When brittle cleavage parallel to the (110) crystallographic plane of SrTiO$_{3}$ (Pm$\bar{3}$m, #221) (cubic perovskite structure, a cut that shares one atomic plane's atoms between the two sides, with O outermost on both sides) is calculated with r2SCAN meta-GGA (remark: in r2SCAN the structure is unstable, or nearly so, even before it's strained; this cut was chosen for its relaxed work, and a flat one may break fewer bonds), the broken-bond density is 37.1 per nm². We ran LAK on r2SCAN geometries on an O atom (bonded to 3 Ga; 2.67 Å from the defect) at an O vacancy with one H 2.8 Å away (charge -1; as H on metal; the missing O was bonded to 3 Ga; the metals nearest to the vacant site are Ga at 1.5 Å, Ga at 1.6 Å, Ga at 2.3 Å, Ga at 2.9 Å and Ga at 3.1 Å) in non-crystalline Ga-Zn oxide of metal composition Ga:Zn = 5:1 (remark: such values missed their lab check; a learned potential made the glass; metals trap two of the electrons) and found that its oxygen-17 quadrupolar coupling C_Q is 5.54 MHz. We ran PBEsol on r2SCAN geometries on Os migration by the vacancy mechanism in ZrC (Fm-3m) (on Zr's site, paired with a vacancy of Zr) (remark: the same calculation in r2SCAN missed its lab check; a lower path may be missing) and found that its E$_{a}$ for diffusion at constant c$_{v}$ is 3.22 eV. When In-doped wurtzite CdS (P6₃mc) with In on 2.78% of the Cd sites (5.5×10²⁰ cm⁻³) (periodic array of neutral dopants, at the undoped r2SCAN+rVV10 lattice, no spin-orbit coupling) is calculated with LAK on r2SCAN geometries (remark: the same calculation in HSE06 missed its lab check), the conductivity effective mass along c (pristine host, rigid-band model, same electron density) is 0.364 mₑ and the optical effective mass for E ⊥ c (pure host, rigid bands, equal electron count) is 0.393 mₑ. When NiCpN adsorbed on Al-terminated NiAl(100) is calculated with rev-vdW-DF2 (remark: this method missed its lab check), the reaction energy to form it from solid nickel and gaseous CH$_{4}$, NH$_{3}$ and H$_{2}$ is 4.09 eV. We ran r2SCAN-D4/SMD//B3LYP-D4 on the NH$_{3}$-assisted aqueous-phase reaction Ge(GeH$_{3}$)$_{2}$(OH)-GeH$_{3}$ + H2O (Ge–Ge cleavage, Ge cluster model) (3 further explicit waters, etchant at 1 mol/L, associative path) (remark: this method missed its lab check; the change with temperature is unreliable; ωB97M-V's barriers for Ge and SiGe are far above those from measured etch rates) and found that its log10 of the Eyring rate constant per bond (s⁻¹) at 80 °C and 1 M etchant is -2.8. When a gain peak (mostly the O-H stretch of hydrogen-bonded OH bonded to Hf and Si) in the infrared difference spectrum (after less before, reacting groups only, field normal to the surface, 20 cm-1 line width) of the step O-HfI3* + H2O → O-HfI2(OH)* + HI (earlier: HfI4 binds at O-H and loses I as HI) on α-cristobalite SiO2(101) with 4.9 single silanols per nm² (1.6 nm² cell) is calculated with r2SCAN+rVV10 (remark: such values missed their lab check in r2SCAN+rVV10; the product may have lower forms), the harmonic frequency is 3520 cm-1. We ran B2GP-PLYP-D3(BJ)//ωB97X-D3(BJ) on the gas-phase dissociative electron attachment e⁻ + Y(NH2)(NEtMe)2 → Y(NEtMe)2 + NH2⁻ (remark: not checked against measurements) and found that its thermochemical threshold at 0 K is 3.51 eV. We ran rev-vdW-DF2 on CH3CHOH adsorbed on Ru(0001) precovered with 0.6 cymene per nm² (1.59 nm² cell, cymene: p-cymene) and found that its net charge of the adsorbed species by Bader analysis is -0.26 e, its change in work function due to adsorption is -0.20 eV and its highest unscaled harmonic adsorbate frequency ω$_{max}$ is 3434 cm-1. When an N atom (bonded to 1 Si at 1.70 Å and 3 Ga at 2.02 to 2.08 Å; bonded to the added Si; 1.5 Å into the GaN from the interface at the Ga face (0001) of GaN) at a Ga dangling bond (backed by three N) with Si in place of the Ga (charge +2; 1.4 Å into the GaN from the interface at the Ga face (0001) of GaN) in a stack of Al$_{2}$SiO$_{5}$ on (0001) GaN is calculated with HSE06 hybrid DFT (remark: one small model of the interface), the net charge on N from ground-state IAO population analysis is -0.92 e. When Tc on the Ga site in IGZO (InGaZnO4) (No. 10) (Ga and Zn ordered in rows, charge +1, spin 3/2, about Cs symmetry, nucleus: Zn with 4 O at 1.96 to 2.02 Å, 3.41 Å from the atom with the most spin, mean of 2 alike) is calculated with DD-PBE0 on HSE06 geometries (remark: the isotropic part lacks core polarization), the isotropic hyperfine coupling constant of ⁶⁷Zn is 4.24 MHz and the Zn-67 anisotropic HFCC A$_{dip}$ (A∥ = A$_{iso}$ + 2A_dip) is 0.31 MHz. When a Zn atom (neighbours O at 1.85, 1.86 and 1.92 Å; nearest metal Ga at 3.00 Å; 3.15 Å from the defect) at interstitial H (charge +1; as a hydroxyl; nearest metals Ga at 2.5 Å, In at 2.7 Å, In at 3.0 Å, Zn at 3.0 Å and Ga at 3.1 Å) in a-In–Ga–Zn–O with cation ratio In:Ga:Zn = 1:2:1 is calculated with LAK ΔSCF on r2SCAN geometries (remark: not checked against measurements; a learned potential made the glass; without the cell's charged background, about 0.2 eV higher per unit of positive charge), the zinc 2p core-level binding energy minus its mean value in the film without defects is 0.44 eV. We ran r2SCAN meta-GGA on an O atom (bonded to 2 In and 2 Ga; 3.41 Å from the defect) at interstitial H (charge -1; as a hydroxyl; nearest metals Zn at 2.3 Å, Ga at 2.3 Å, In at 2.5 Å, Ga at 2.8 Å and Ga at 3.0 Å) in a-In–Ga–Zn–O with cation ratio In:Ga:Zn = 1:4:1 (remark: such values missed their lab check; a learned potential made the glass; metals trap two of the electrons, and in HSE06 such forms are almost never as stable as charge +1) and found that its oxygen-17 quadrupolar coupling C_Q is 3.89 MHz and its EFG tensor asymmetry is 0.53. When the band of the wag of NH2 bonded to Si (mixed with the motion of the slab's own bonds; 6 modes per cell) on β-Si3N4(10-10) with 4.5 NH2 and 4.5 NH per nm² (1.3 nm² cell) is calculated with GGA-PBEsol (remark: such values missed their lab check in r2SCAN+rVV10; less sure, as it couples to atoms that were held), the intensity-weighted mean harmonic frequency is 713 cm-1. We ran HISS on interstitial N in monoclinic ZrO2 (P21/c) (net spin 1 μB at charge 0 and 0 μB at charge -1, in a metastable form at charge 0) (remark: one charge is never the lowest (negative U); the host also self-traps holes; such barriers missed their lab check, and real ones can be far lower) and found that its classical hole capture barrier at charge -1 from the configuration coordinate diagram is 0.42 eV and its Marcus barrier height for hole trapping at the defect with charge -1 is 0.31 eV. We ran HSE06 hybrid DFT on a defect pair of F at the C position and Ge at the Si position (F$_{\mathrm{C}}$–Ge$_{\mathrm{Si}}$) in 4H-SiC (P6$_{3}$mc, #186) (4H polytype, charge 0, spin 1/2, on the hexagonal site of Si and the quasi-cubic site of C, about C1 symmetry, nucleus: Si with 4 C at 1.89 to 1.90 Å, 2.66 Å from the atom with the most spin) (remark: the isotropic part lacks core polarization) and found that its smallest-magnitude principal value of the ²⁹Si hyperfine tensor is -15.8 MHz, its ²⁹Si principal hyperfine coupling constant (intermediate in magnitude) is -15.9 MHz and its largest-magnitude principal value of the ²⁹Si hyperfine tensor is -21.6 MHz. When cobalt substituted for aluminum at the coincidence interface of IrAl(110) and oxygen-terminated alpha-quartz SiO$_{2}$(0001) (one solute atom per 1.27 nm², matched at 10:6 surface cells, rotated by 0°, SiO2 strained by 1.4% and -0.6%) is calculated with r2SCAN meta-GGA (remark: not checked against measurements; an idealized interface, with no sites tried inside the SiO2; the partner has distorted; the host has moments that may be an artifact; the conductor would break within itself first; the fracture surfaces are metastable; the bare oxygen-rich face may have a lower form), the E$_{seg}$^FS, substitutional solute from bulk IrAl to the IrAl fracture surface (negative = bound) is 0.03 eV. When the Ir(100) surface carrying 20.4 adsorbed chlorine atoms per nm², with no termination before adsorption (1.18 nm² cell) is calculated with r2SCAN+rVV10 (remark: a rebuilt layer, which a real surface needn't reach; from a provisional projection; r2SCAN+rVV10's magnetism here may be an artefact), the mean Cl-Ir ICOHP for added Cl bonded to 1 Ir is -3.81 eV and the ICOBI bond index of the Cl–Ir bonds, averaged over added Cl with Ir coordination number 1 is 0.65. When a defect pair of Sc at the Hf position and Si at the Hf position (Sc$_{\mathrm{Hf}}$–Si$_{\mathrm{Hf}}$) in monoclinic HfO$_{2}$ (charge -2, spin 1/2, about C1 symmetry, nucleus: O with 1 Si at 1.68 Å, 1 Hf at 2.09 Å and 1 Sc at 2.15 Å, 1.68 Å from the atom with the most spin) is calculated with r2SCAN on HSE06 geometries, the nuclear quadrupole coupling constant of ¹⁷O is -2.39 MHz and the spin density integrated over the atom's Voronoi cell is 0.048 electrons. When near-interface V_N, Si$_{3}$N$_{4}$ on the polar faces of GaN (6.0 Å into the GaN from interface 2, the N face, (000-1), of GaN against Si3N4) is calculated with TASK (remark: one site in one model; the same calculation in HSE06 missed its lab check), the trap energy E$_{T}$ − E$_{V}$ for the +1/0 transition, with respect to the GaN valence band is 2.66 eV and the trap energy E$_{T}$ − E$_{V}$ for the 0/-1 transition, with respect to the GaN valence band is 2.74 eV. When cleavage on the (10-10) plane of BN (P63/mmc) (layered hexagonal structure, cut between atomic planes 1.44 Å apart, with B and N outermost on both sides) is calculated with rev-vdW-DF2 on rescaled r2SCAN+rVV10 geometries (remark: not checked against measurements; the clean faces are a reconstruction, which may need heat to form; may depend on the slab's thickness; the slab may have begun to change phase, so it may depend on the thickness), the Griffith work of fracture after relaxation in a 1×1 in-plane cell (both fracture surfaces together) is 3.94 J m-2. When TS1 for W–O bond cleavage in WO$_{2}$(OH)-OWO$_{2}$OH (WO$_{3}$ cluster model) by aqueous HF$_{2}$⁻ (6 further explicit waters, etchant at 1 mol/L, a path on which the metal first binds the new group; at this point: W-F forms and H transfer) is calculated with ωB97M-V/SMD//B3LYP-D4, the W-O WBO (bond to leaving group) is 0.83, the IAO-derived charge of the tungsten center is 2.08 e, the intrinsic atomic orbital (IAO) charge of the departing oxygen is -0.82 e and the W-F Wiberg bond order (forming bond) is 0.04. When a Si atom (bonded to 1 H at 1.48 Å, 1 N at 1.81 Å and 2 C at 1.82 to 1.92 Å; 5.7 Å from the defect's centre; 0.7 Å into the 4H-SiC from the interface) at interstitial H (charge -1; 2.4 Å into the amorphous SiO2 from the interface) in a stack of nitrided SiO$_{2}$ layer on (11$\bar{2}$0)-oriented 4H-SiC is calculated with HSE06 hybrid DFT (remark: one small model of the interface), the net charge on Si from ground-state IAO population analysis is 1.03 e. We ran r2SCAN+rVV10 on the ligand transfer F* + Hacac → acac* + HF, which hands acac to a top Sn atom (originally bonded to 5 O and 1 F) on fluorinated (110)-oriented rutile SnO$_{2}$ with a surface fluorine concentration of 9.3 atoms nm⁻² (1.29 nm² cell) (remark: not checked against measurements; its electronic state is in doubt; sensitive to the slab's thickness; the product has a lower form) and found that its energy of reaction between the separated reactants and the separated products is 0.43 eV. When gaseous ZrI3 (name: zirconium triiodide) is calculated with G0W0@ωB97X-D3(BJ)//ωB97X-D3(BJ) (remark: not checked against measurements), the binding energy of the occupied level numbered 7 from the HOMO, degenerate sets counted once is 37.5 eV and the binding energy of the occupied level numbered 8 from the HOMO, degenerate sets counted once is 38.2 eV. We ran r2SCAN+rVV10 on the band of the antisymmetric N-H stretch of weakly hydrogen-bonded NH2 bonded to Al (2 modes per cell) at the reacting site before the step N-H* + N-Hf(NH2)3* → (N)2Hf(NH2)2* + NH3 (earlier: HfCl4 binds at N-H and loses Cl as HCl, then NH3 replaces the grafted group's Cl with NH2, releasing HCl (three times)) on (10$\bar{1}$0) surface of AlN with one NH$_{2}$ group bonded to each outermost aluminum and one hydrogen atom to each outermost nitrogen (0.9 nm² cell) (remark: not checked against measurements) and found that its out-of-plane IR intensity per cell is 0.5 km/mol. When Cr at a substitutional site (Cr$_{\mathrm{C}}$) in diamond (C) (charge -1, 1 unpaired electron, no free-carrier scattering, 1e20 defects/cm³, 300 K, relaxation-time approximation) is calculated with r2SCAN + T-matrix and Boltzmann transport (remark: this method missed its lab check on dopants that give free carriers; leaves out scattering by the defect's spin or reorientation; rough, as its electronic state depends on the k-points), the cut-off frequency below which phonon modes account for 50% of the lattice heat conduction is 5.4 THz and the phonon mean-free-path threshold below which 50% of heat conduction occurs is 710 nm. When an W atom inserted into amorphous HfO$_{2}$ (mean over cells' lowest sites) is calculated with r2SCAN+rVV10 on r2SCAN geometries (remark: not checked against measurements; a learned potential made the glass), the charge-state transition level (6+/5+) referenced to the VBM is 1.82 eV, the charge-state transition level (5+/4+) referenced to the VBM is 2.37 eV, the charge-state transition level (4+/2+) referenced to the VBM is 2.74 eV and the charge-state transition level (2+/0) referenced to the VBM is 3.15 eV. When the reaction Cu(hfac)(cod)* + O* → Cu(hfac)* + cyclo[CH(O)CH2CH2CHCHCH2CH2CH]* on Cu(111) (cod: 1,5-cyclooctadiene, hfac: hexafluoroacetylacetonate) is calculated with r2SCAN+rVV10//rev-vdW-DF2 (remark: the same calculation in rev-vdW-DF2 missed its lab check; the saddle is only one stage's, and another may be higher; the barrier may be far too high, as the path may not begin at the reactant's lowest pose; DFT didn't follow the whole path), the activation energy E$_{a}$ (reference: reactants adsorbed separately) is 0.87 eV. When Bi at the Ga position (Bi$_{\mathrm{Ga}}$) in beta-Ga$_{2}$O$_{3}$ (charge +1, spin 1/2, on the Ga site with 6 O at a mean 2.00 Å, about Cs symmetry, nucleus: O with 3 Ga at 1.89 to 2.12 Å and 1 Bi at 2.25 Å, 2.25 Å from the atom with the most spin, mean of 2 alike) is calculated with HSE06 hybrid DFT, the principal component of A(¹⁷O) with the smallest absolute value is -31.7 MHz, the principal component of A(¹⁷O) with the second-largest magnitude is -31.8 MHz, the oxygen-17 hyperfine interaction tensor eigenvalue farthest from zero is -79.0 MHz and the core spin-polarisation contribution to A$_{iso}$(¹⁷O) is 12.8 MHz. When B at the Mg position (B$_{\mathrm{Mg}}$) in periclase (MgO) (net spin 0 μB at charge +1 and 1 μB at charge 0) is calculated with HSE06 hybrid DFT (remark: such values missed their lab check), the Franck–Condon relaxation energy in charge state +1 after a vertical transition from charge state 0 is 1.99 eV, the Huang–Rhys factor for lattice relaxation after the charge-state change 0 → +1, evaluated in charge state +1 is 25, the effective phonon energy at charge +1, +1/0 configuration coordinate is 79 meV, the effective phonon energy at charge 0, +1/0 configuration coordinate is 77 meV and the photoluminescence linewidth at 0 K for recombination of a valence-band hole with the defect in charge state 0 is 0.90 eV. When an excess hydrogen atom in a-Ta$_{4}$N (mean over cells, most stable site half filled in equilibrium with ideal H2 gas) is calculated with RPBE on rescaled r2SCAN geometries (remark: not checked against measurements; a learned potential made the glass), the log10 gas pressure (bar, 25 °C) is -4.6, the log10 gas pressure (bar, 100 °C) is -2.3 and the log10 gas pressure (bar, 400 °C) is 1.8.